{"formula": "Ni₂NH", "sg": "P4̄m2", "xc": "PET-OMAD-S (machine-learned potential)", "G_Hill [GPa]": 59.62, "VRH-averaged elastic modulus E [GPa]": 160.7, "elastic tensor component C11 [GPa]": 272.5, "elastic tensor component C12 [GPa]": 84.54, "elastic tensor component C13 [GPa]": 140.6, "elastic tensor component C33 [GPa]": 339.9}